First-principles data

In the lab, GaSe (phase not stated) shows a formation enthalpy of -145 kJ/mol (single crystal, 298.15 K, combustion and synthesis calorimetry). Within r2SCAN+rVV10, tetragonal GaSe (P4$_2$/ncm) is found to have a heat of formation of -0.53 eV per atom.
orthorhombic Cd$_3$SeS$_2$ (Fdd2) was studied in r2SCAN+rVV10, where its heat of formation equals -0.76 eV per atom.